## Ca3MnNiO6 (space group No. 167)
r²SCAN+U results
average QTAIM charge of Ca: 1.58 e
average QTAIM charge of Ni: 1.23 e
average QTAIM charge of Mn: 1.94 e
average QTAIM charge of O: -1.32 e

## CsPuSe3Zn (space group No. 63)
r²SCAN+rVV10 results
Nv at 300 K: 4.6e+19 cm⁻³
spacing between the uppermost valence band and the next one of like spin: 0.10 eV
absolute energy difference between the majority- and minority-spin VBMs: 1.29 eV

## ordered Zr0.5Ti1.5Se3 (space group No. 148)
r2SCAN results
plasma energy: 1.05 eV
root-mean-square Fermi velocity: 1.48 ×10⁵ m/s
interconnect figure of merit ρλ: 70.8 ×10⁻¹⁶ Ω m²
lowest plasma frequency ωp: 1.05 eV
plasma frequency along the direction where it is highest: 1.06 eV
ρλ along the most favorable axis: 70.3 ×10⁻¹⁶ Ω m²

## BiLa4SnTe2 (space group No. 10)
r²SCAN+rVV10 results
formation energy: -1.5 eV/atom

## C22H30CuN4O14S2 (space group No. 2)
r²SCAN+rVV10 results
minimum H–O interatomic distance: 0.97 Å
minimum H–C interatomic distance: 1.08 Å
minimum N–C interatomic distance: 1.34 Å
minimum C–O interatomic distance: 1.39 Å
minimum O–S interatomic distance: 1.46 Å
minimum N–Cu interatomic distance: 1.99 Å

## AgF7Sb (space group No. 62)
r2SCAN results
F 2p orbital occupancy per atom: 5.6
normalized first moment of the occupied F 2p projected density of states about the VBM: -2.80 eV

## Ba2Rh4SbSn3 (space group No. 115)
r2SCAN results
average QTAIM charge of Ba: 1.27 e
average QTAIM charge of Rh: -0.84 e
average QTAIM charge of Sn: 0.27 e
average QTAIM charge of Sb: 0.01 e

## C26H18N4 (space group P-1)
r²SCAN+rVV10 results
energy separation between the two highest valence bands: 0.80 eV

## HfTi2AuC (space group P4/mmm)
r2SCAN results
real dielectric function ε1(633 nm): 8.9
imaginary part of the relative permittivity at 633 nm: 21

## NaGa3Te5 (space group R32)
r²SCAN+rVV10 results
average Bader volume of Na: 10.5 Å³
average Bader volume of Ga: 17.2 Å³
average Bader volume of Te: 42.6 Å³

## Ga3Ni2Sr (space group No. 63)
r2SCAN results
interband ε2 averaged over 800–2500 nm: 30

## Cs2F6TlW (space group No. 225)
r²SCAN+U results
minimum W–F interatomic distance: 2.08 Å
minimum Tl–F interatomic distance: 2.64 Å
minimum Cs–F interatomic distance: 3.35 Å

## pyrochlore samarium stannate
r²SCAN shifted to the HSE06 gap results
remark: 4f levels left out
refractive index in the long-wavelength limit: 1.96
ion-clamped dielectric constant: 3.85
index of refraction n for 589 nm light: 1.99
Vd: 41
direct absorption edge (α = 1 μm⁻¹): 5.08 eV
theoretical absorption threshold measured from the band-gap energy: 0.57 eV

## K2Ni3S4 (space group No. 69)
r2SCAN results
hole mass along the b-axis: 1.6 m_0
hole effective mass along [100]: 1.6 m_0

## I8In3PbTl3 (space group No. 166)
r²SCAN+rVV10 results
average QTAIM charge of Tl: 0.58 e
average QTAIM charge of Pb: 1.03 e
average QTAIM charge of In: 0.64 e
average QTAIM charge of I: -0.58 e

## La3Sb5Zr (space group No. 193)
r²SCAN+rVV10 results
interband part of Im ε(ω) at a photon energy of 0.5 eV: 24
interband part of Im ε(ω) at a photon energy of 0.75 eV: 17
interband part of Im ε(ω) at a photon energy of 1 eV: 14
interband part of Im ε(ω) at a photon energy of 1.25 eV: 18
interband part of Im ε(ω) at a photon energy of 1.5 eV: 17
interband part of Im ε(ω) at a photon energy of 2 eV: 18

## YPdGa3 (space group Pnma)
r2SCAN results
DOS at EF: 0.36 per eV per atom

## Ca3HoSb3 (space group No. 9)
r²SCAN+rVV10 shifted to the HSE06 gap results
refractive index at 589 nm for light polarized along b: 3.94
refractive index at 589 nm at 47° to the c axis: 3.95
refractive index at 589 nm in a direction 12° from the a axis: 4.01

## IrPSr2 (space group No. 11)
r²SCAN+rVV10 results
Ir 5d orbital occupancy per atom: 8.6
mean energy of the filled iridium 5d states measured from the Fermi level: -2.47 eV
P 3p orbital occupancy per atom: 4.3
mean energy of the filled phosphorus 3p states measured from the Fermi level: -3.62 eV

## AuPd2Sr5 (space group No. 140)
r2SCAN results
theoretical band gap: 0.0 eV

## Ca3In3PdSi2 (space group No. 189)
r2SCAN results
average Bader volume of Ca: 14.1 Å³
average Bader volume of Pd: 25.4 Å³
average Bader volume of In: 24.7 Å³
average Bader volume of Si: 30.7 Å³

## EuLuCuTe3 (space group Cmcm)
r²SCAN+rVV10 shifted to the HSE06 gap results
n (E ∥ a, λ = 589 nm): 3.09
refractive index at 589 nm for light polarized along b: 3.10
refractive index along the c axis at 589 nm: 3.15

## Ag2SSe2Zr (space group No. 12)
r2SCAN results
Ag 4d orbital occupancy per atom: 9.8
normalized first moment of the occupied Ag 4d projected density of states about the VBM: -4.01 eV
Zr 4d orbital occupancy per atom: 2.7
Se 4p orbital occupancy per atom: 4.7
normalized first moment of the occupied Se 4p projected density of states about the VBM: -2.84 eV
S 3p orbital occupancy per atom: 4.7

## Ti5PdZn2 (space group I4/mmm)
r2SCAN results
mean atomic volume: 16 Å³ per atom

## AuMg2Rh (space group No. 225)
r2SCAN results
Rh 4d orbital occupancy per atom: 8.9
mean energy of the filled rhodium 4d states measured from the Fermi level: -2.08 eV
Au 5d orbital occupancy per atom: 9.8
mean energy of the filled gold 5d states measured from the Fermi level: -5.43 eV

## Y2FeRh2Ir2B4 (space group Fmmm)
r2SCAN results
real dielectric function ε1(633 nm): 8.2
imaginary part of the relative permittivity at 633 nm: 22

## AuKSn3 (space group No. 107)
r2SCAN results
Sn 5p orbital occupancy per atom: 2.7
mean energy of the filled tin 5p states measured from the Fermi level: -2.94 eV

## B3CV3 (space group No. 63)
r2SCAN results
average Bader volume of V: 8.1 Å³
average Bader volume of B: 8.2 Å³
average Bader volume of C: 10.7 Å³

## VRhIr (space group Cmcm)
r2SCAN results
Rh–Rh nearest-neighbor distance: 2.62 Å
minimum V–Ir interatomic distance: 2.64 Å

## BiLa4Se2Sn (space group No. 10)
r²SCAN+rVV10 results
unscreened plasma energy of the conduction electrons: 2.99 eV
lowest volume plasmon energy Ep: 11.61 eV
solar absorptance αs (opaque): 64 %
daylight transmission at 10 nm thickness: 42 %
hyperbolic window width: 0.00 eV
interband ε2 averaged over 800–2500 nm: 6.6

## Ca2Ge3Ir4Nb (space group No. 115)
r2SCAN results
R(450 nm): 46 %
R(550 nm): 47 %
R(633 nm): 51 %
R(650 nm): 53 %

## BaCuP (space group P-6m2)
r2SCAN results
density-of-states mass of conduction electrons: 6.6 m_0
CB effective density of states at 300 K: 4.3e+20 cm⁻³
gap to the next-higher conduction band: 1.63 eV
mh*: 0.30 m_0
m*_DOS,h: 0.59 m_0
Nv at 300 K: 1.1e+19 cm⁻³